compound & case & method & remark & result \\
\hline
gas-phase reaction Si(CH3)3(OCH3) + Si(NH2)(OSiH3)3 → Si(CH3)3(NH2) + Si(OCH3)(OSiH3)3 & second reactant: a molecular model of an amino group on oxide; surface modeled: silicon oxynitride & PW6B95-D3(BJ)//ωB97X-D3(BJ) & not checked against measurements & enthalpy of activation at 298 K (singlet pathway, from separated reactants) 69.4 kJ/mol \\
atomic Br adsorbed on Si-terminated ZrSi2(021) (axes c < a < b) & - & detailed balance with unit sticking on RPBE//rev-vdW-DF2 & the same calculation in rev-vdW-DF2 missed its lab check on binding energies & base-10 logarithm of the desorption rate constant in s⁻¹ at 200 °C -16.6; base-10 logarithm of the desorption rate constant in s⁻¹ at 300 °C -11.3; base-10 logarithm of the desorption rate constant in s⁻¹ at 400 °C -7.5 \\